Formula & Case & Method & Remark & Initial-state In 1s core-level shift (CLS) from the mean In binding energy in the defect-free film [eV] & Initial-state In 1s core-level shift (CLS) from the same atom's binding energy in the pristine structure [eV] \\
\hline
amorphous phase of InGaZnO$_4$ (3 K/ps quench) & In atom (bonded to 6 O; 3.70 Å from the defect) at interstitial H (charge +1; as a hydroxyl; nearest metals Ga at 2.3 Å, In at 2.5 Å, In at 2.8 Å, In at 3.1 Å and Zn at 3.2 Å) & r2SCAN & not checked against measurements; a learned potential made the glass; without the cell's charged background, about 0.2 eV higher per unit of positive charge; with the core hole its sign may differ & -0.34 & 0.11 \\